formula; method; length of the reacting V–Cl bond in the first reactant [Å]; Mayer bond order in reactant 1 of the V–Cl bond involved in the reaction; Hirshfeld charge q_V in reactant 1 [e]; second-reactant Si-Si bond length for the bond that reacts [Å]; Mayer bond order of the reacting Si–Si bond in the second reactant; reaction-site Si charge in the second reactant from Hirshfeld population analysis [e]
the gas-phase silylation VOCl3 + Si2H6 → VO(SiH3)Cl2 + SiH3Cl; ωB97X-D3(BJ); 2.12; 1.12; 0.45; 2.33; 0.95; 0.2